AgCuS [Cmcm, no. 63], (010)-plane biaxial strain: -3.6%, cell clamped out of plane | PBE | mean distance to the nearest neighbour: 2.310 Å | shortest distance from Ag to its first shell of neighbours: 2.446 Å | longest distance from Ag to its first shell of neighbours: 2.446 Å
Ba2Zn3As2O2 [I4/mmm, no. 139], (100)-plane biaxial strain: +3%, cell clamped out of plane | PBEsol | mean distance to the nearest neighbour: 2.443 Å | shortest distance from O to its first shell of neighbours: 2.075 Å | longest distance from O to its first shell of neighbours: 2.137 Å
LiMnO2 [P2/c, no. 13], +1.5% [001]/[010] shear strain | PBE | mean distance to the nearest neighbour: 1.950 Å | shortest distance from Mn to its first shell of neighbours: 1.903 Å | longest distance from Mn to its first shell of neighbours: 1.946 Å
Mo5CrN6 [C2/m, no. 12], (001)-plane biaxial strain: -3%, cell clamped out of plane | PBEsol | mean distance to the nearest neighbour: 2.069 Å | shortest distance from Mo to its first shell of neighbours: 2.070 Å | longest distance from Mo to its first shell of neighbours: 2.157 Å
PtBi [P63/mmc, no. 194], constrained to the PtSn lattice | PBEsol | mean distance to the nearest neighbour: 2.731 Å | mean distance from the Bi site to its 6 nearest neighbours: 2.742 Å
CoNiO2 [R-3m, no. 166], +1.5% [0001] uniaxial strain, lateral dimensions fixed | PBEsol | mean distance to the nearest neighbour: 2.070 Å | shortest distance from Ni to its first shell of neighbours: 2.062 Å | longest distance from Ni to its first shell of neighbours: 2.062 Å
Ga5Al3N8 [P3m1, no. 156], constrained to the In5Al3N8 lattice | PBE | mean distance to the nearest neighbour: 2.066 Å | mean distance from the Ga site to its 4 nearest neighbours: 2.105 Å
Zn3FeBr8, two-dimensional crystal | r2SCAN | mean distance to the nearest neighbour: 2.621 Å | height between the outermost atoms: 2.949 Å | lattice constant a: 7.519 Å | mean distance from the Fe site to its 6 nearest neighbours: 2.620 Å
Li3VO4 [Pmn21, no. 31], +1.6% [010] uniaxial strain, lateral dimensions fixed | PBE | mean distance to the nearest neighbour: 1.825 Å | shortest distance from V to its first shell of neighbours: 1.726 Å | longest distance from V to its first shell of neighbours: 1.735 Å
NbSeI2, two-dimensional crystal | PBEsol (remark: doubtful) | mean distance to the nearest neighbour: 2.558 Å
Sn2GeSi5 [R3m, no. 160], (100)-plane biaxial strain: +2%, cell clamped out of plane | PBEsol | mean distance to the nearest neighbour: 2.450 Å | shortest distance from Sn to its first shell of neighbours: 2.554 Å | longest distance from Sn to its first shell of neighbours: 2.695 Å
MnFeCoNi5 [P4/mmm, no. 123], constrained to the MnFePtNi5 lattice | PBEsol | mean distance to the nearest neighbour: 2.512 Å | mean distance from the Co site to its 12 nearest neighbours: 2.537 Å